We ran r2SCAN+rVV10 on the point defect $\mathrm{Ag_{Al}}$ (site 1 of 3) in h-Al$_{2}$Ti (1 in every 24 substituted) (remark: doubtful: it includes the strain energy of another functional's geometry) and found that its ΔE$_{sub}$ is 0.7 eV.
When the point defect $\mathrm{Zn_{Hg}}$ in trigonal Cd$_{5}$HgSeTe$_{5}$ (P3m1, #156) (1 in every 4 substituted) is calculated with r2SCAN, the a-axis length is 4.573 Å, the c is 22.47 Å, the ⟨d⟩ from the doped site to its 4 NNs is 2.678 Å and the relative variation of the volume per atom is -0.907 %.
When triclinic HgO$_{3}$V (P$\bar{1}$, #2) is calculated with N12-SX, the calculated VBM–CBM gap is 2.9 eV.
We ran MS-PBEl on tetragonal Ca$_{2}$LaMg$_{3}$(110) surface (P4/mmm, #123) (d$_{slab}$ = 11.0 Å) and found that its electron work function is 2.9 eV.
When tetragonal Co$_{6}$MgScTi$_{4}$ (I4/mmm, #139) is calculated with rVV10, the average DOS within approximately ±0.4 eV of the Fermi level is 0.692 states/eV per atom, the spin polarisation near the Fermi level is 31.01 %, the maximum spin magnetic moment on a single atom is 0.849 μ_B and the energy relative to the composition-weighted average of ScTi$_{2}$Co$_{3}$ and MgTi$_{2}$Co$_{3}$ in their P4/mmm forms is -12.19 meV atom⁻¹.
When a sheet of Hf2SiAsTe2 (P-4m2) (2 layers) is calculated with r2SCAN, the average DOS within approximately ±0.2 eV of the Fermi level is 0.206 states/eV per atom.
We ran HSE06 on In substituting for Si in Sc4Ga3Si (Pmm2) (1 in 4) and found that its ΔE$_{sub}$ is 1.2 eV.
When tetragonal FeNi$_{5}$(110) surface (P4/mmm, #123) (d$_{slab}$ = 3.5 Å) is calculated with HSE06 (remark: doubtful), the electron work function is 4.4 eV.
When a neutral O interstitial in TiNiAl2 (P3m1) (36-atom cell, from the pure elements) is calculated with HSE06 (remark: doubtful: it includes the strain energy of another functional's geometry), the E$_{form}$ is -3.0 eV.
We ran r2SCAN on a thin (010)-oriented layer of GeMn$_{2}$Rh$_{3}$ (film thickness ~13 Å, plane indexed on the ordered lattice, Fe replacing the outermost Mn atoms) and found that its average DOS within approximately ±0.2 eV of the Fermi level is 0.391 states/eV per atom, its spin polarisation near the Fermi level is 17.46 % and its maximum spin magnetic moment on a single atom is 4.004 μ_B.
We ran r2SCAN on O substituting for N (site 4 of 5) in TaNb4N5 (Cm) (10% O) and found that its average DOS within approximately ±0.4 eV of the Fermi level is 0.148 states/eV per atom.
When trigonal Al$_{3}$As$_{2}$InSb$_{2}$ (P3m1, #156) is calculated with r2SCAN, the heat of formation is -0.3 eV atom⁻¹.
When monoclinic AuPd$_{3}$Sn (C2/c, #15) is calculated with MACE-MPA-0 (machine-learned potential), the atomic volume is 17 Å3/atom.
We ran r2SCAN on monoclinic K$_{3}$NbO$_{2}$SSe (Cm, #8) (remark: doubtful: the cell and its end members may not have kept one structure) and found that its energy relative to the composition-weighted average of K$_{3}$NbO$_{2}$S$_{2}$ and K$_{3}$NbO$_{2}$Se$_{2}$ in their Fmm2 forms is -0.121 meV atom⁻¹.
We ran r2SCAN on hexagonal LiO(11$\bar{2}$0) surface (P$\bar{6}$m2, #187) (d$_{slab}$ = 9.3 Å) and found that its γ$_{surf}$ is 1.0 J/m^2.
We ran HSE12 on a substitutional vanadium impurity at the Ti site in tetragonal CuNb$_{2}$Ti (P4mm, #99) (1 in every 8 substituted) and found that its average DOS within approximately ±0.4 eV of the Fermi level is 0.659 states/eV per atom.
We ran SevenNet-0 (machine-learned potential) on the point defect $\mathrm{Li_{Ag}}$ in cubic AgAuMgTi (F$\bar{4}$3m, #216) (1 in every 8 substituted) and found that its ΔE$_{sub}$ is -0.1 eV.
We ran HSE06 on the point defect $\mathrm{Co_{Pd}}$ in orthorhombic PdScY (Pnma, #62) (1 in every 8 substituted) and found that its ΔE$_{sub}$ is 2.4 eV.
We ran r2SCAN on the point defect $\mathrm{In_{Zn}}$ (site 2 of 2) in orthorhombic GaHf$_{2}$Zn$_{3}$ (Fmmm, #69) (1 in every 18 substituted) and found that its average DOS within approximately ±0.4 eV of the Fermi level is 0.375 states/eV per atom.
We ran PET-OMat-S (machine-learned potential) on the point defect $\mathrm{V_{Co}}$ (q = 0) in tetragonal AlCoNiRu (I$\bar{4}$m2, #119) (32-atom supercell, elemental reference states) and found that its E$_{form}$ is 1.2 eV.
When a sheet of ZrSnS2Se2 (Pmn21) (1 layer) is calculated with HSE06+D3(BJ), the calculated VBM–CBM gap is 0.8 eV.
We ran HSE06+D3 on a sheet of Pt2S3Se (P21/m) (2 layers) and found that its valence band maximum below the vacuum level is 6.0 eV.
When a two-dimensional structure of orthorhombic Mg$_{3}$O$_{8}$Sn$_{5}$ (Cmm2, #35) (number of layers: 1) is calculated with LDA, the conduction-band effective mass is 0.68 m_e.
We ran rev-vdW-DF2 on a thin (11$\bar{2}$0)-oriented layer of PdSe (≈11-Å-thick layer) and found that its calculated VBM–CBM gap is 0.0 eV.
When the point defect $\mathrm{Sn_{Bi}}$ (q = 0) in rhombohedral Bi$_{2}$O$_{6}$PbSn (R$\bar{3}$, #148) (40-atom supercell, elemental reference states) is calculated with PBEsol (remark: doubtful: the cells may differ in a second way, such as a distortion that only some of them made, so their differences needn't come from the stated change), the E$_{form}$ is 0.3 eV.
We ran PBEsol on tetragonal BaLa$_{4}$ (I4/mmm, #139) (remark: without LO-TO splitting) and found that its highest Γ-point phonon frequency is 92 cm⁻¹.
When the point defect $\mathrm{Nb_{Zr}}$ (q = 0) (site 4 of 4) in trigonal N$_{6}$NbTiZr$_{4}$ (P3m1, #156) (48-atom simulation cell) is calculated with r2SCAN+rVV10 (remark: doubtful: the cells may differ in a second way, such as a distortion that only some of them made, so their differences needn't come from the stated change), the average DOS within approximately ±0.4 eV of the Fermi level is 0.350 states/eV per atom.
We ran PBEsol on the point defect $\mathrm{V_{Mg}}$ (q = 0) in tetragonal AuBaMg$_{2}$Zn (I4mm, #107) (25-atom supercell, elemental reference states) and found that its E$_{form}$ is 1.2 eV.
When orthorhombic Au$_{8}$TaZr (Cmmm, #65) is calculated with SCAN+rVV10, the calculated VBM–CBM gap is 0.0 eV.
When monoclinic Mo$_{5}$Ti$_{3}$ (C2/m, #12) is calculated with EAM (force field), the min. optical phonon freq. at Γ (imag. as negative) is 136.6 cm⁻¹.
When the point defect $\mathrm{V_{Ni}}$ (q = 0) in tetragonal Cu$_{3}$Ni (P4/mmm, #123) (32-atom simulation cell) is calculated with r2SCAN, the mean radial shift ⟨Δr⟩ of the defect's first neighbours (negative if inward) is -0.019 Å and the maximum host-atom displacement is 0.038 Å.
We ran PBEsol on rhombohedral InNTi$_{2}$ (R3m, #160) and found that its heat of formation is -1.2 eV atom⁻¹.